First-principles data

We ran TASK on InSbS in C2/m and found that its orientationally averaged effective hole mass (harmonic average) is 0.686 m₀.
We ran LDA on GaAl2P3 in No. 9 ([100] axis strained by +2%, remaining dimensions unchanged) and found that its total energy per atom referenced to zero strain is 3.945 meV atom⁻¹ and its axial stress under uniaxial loading (tensile positive) is 3.198 GPa.